{"compound": "ReHfSi", "space_group": "P-62m, hexagonal", "method": "r2SCAN+rVV10", "calculated bandgap [eV]": 0.00}
{"compound": "ordered Li2MgGa0.5Al0.5", "space_group": "P-4m2, tetragonal", "method": "r2SCAN", "V/N [Å^3/atom]": 17.6}
{"compound": "Cu3K2S3", "space_group": "P-62m, hexagonal", "method": "phonons alone in r2SCAN, at 300 K", "r2SCAN electron mean free path at 300 K [nm]": 13.1}
{"compound": "BaAg2GeS4", "space_group": "I-42m", "method": "r2SCAN+rVV10", "m*_DOS,e [mₑ]": 0.24, "effective electron mass mn* in the direction of lowest mass [mₑ]": 0.21, "electron effective mass in the heaviest direction [mₑ]": 0.34, "interband spacing to the next-higher band at the electron band edge [eV]": 2.03, "valence-band DOS effective mass [mₑ]": 0.57, "lowest hole effective mass in any crystal direction [mₑ]": 0.47}
{"compound": "Rh3Te2", "space_group": "Cmcm", "method": "r2SCAN", "minimum ħω_p over polarizations [eV]": 3.06}
{"compound": "AlAuPd", "space_group": "P4/mmm, tetragonal", "method": "r2SCAN", "V/N [Å^3/atom]": 15.4}
{"compound": "Ti3Zr4GeO16", "space_group": "P1, triclinic", "method": "r2SCAN", "V/N [Å^3/atom]": 10.8}
{"compound": "AgPd2H2", "space_group": "I4/mmm, tetragonal", "method": "isotropic Eliashberg theory in PBEsol", "Tc (isotropic Migdal–Eliashberg) [K]": 4.0}
{"compound": "Ir3NaO9", "space_group": "P-3m1, trigonal", "method": "r2SCAN, from the Fermi surface", "average unscreened plasma frequency [eV]": 2.40}
{"compound": "WMo4As2Se8", "space_group": "Imm2", "method": "r2SCAN", "low-frequency dielectric constant": 12.8}
{"compound": "Ru2BaSb2", "space_group": "I4/mmm, tetragonal", "system": "compare: mixture", "method": "RPBE against the same mixture", "RPBE formation energy with respect to the mixture of competing phases [meV/atom]": 60}
{"compound": "LaLi2NaAs2", "space_group": "P-3m1, trigonal", "method": "an independent-particle absorption spectrum (r2SCAN, shifted to G0W0's gap)", "difference in optical absorption threshold between polarizations [eV]": 0.02, "photovoltaic efficiency limit for an absorber thickness of 500 nm [%]": 13.9, "abs. coeff. (1064 nm) [per μm]": 0.00, "birefringence value (Δn) at λ = 1064 nm": 0.022, "optical constant n at 1064 nm": 3.19, "calculated optical absorption edge minus bandgap [eV]": 0.71}